First-principles data

compound, symmetry, case, theory, remark, largest atomic spin magnetic moment [μ_B], experiment
CsErTe2, R-3m, -, HISS, not the ground state, 3.016, -
CsOsF₆, "R-3m, rhombohedral", -, HSE12, -, 1.749, -
PdNiF6, R-3, +2.25% shear strain between [0001] and [11-20], r²SCANh, -, 1.781, -
AcCuSeO₆, "P312, trigonal", on the lattice of AcCuTeO6, hybrid DFT (HSE06), doubtful: two programs disagree under PBEsol, 1.048, -
ilmenite-type NiTiO₃, -, -, AM05+U, not the ground state, 1.780, "ordered moment = 2.25 μB (ilmenite, for Ni)"
LiFeF₆, "R-3, rhombohedral", -, AK13, -, 2.439, -
ZrMn₂O₆, "P-31m, trigonal", at 5 GPa, r²SCAN0, not the ground state, 2.916, -
Na₃MnH₆, "R-3, rhombohedral", -, DFT (r2SCAN), -, 1.679, -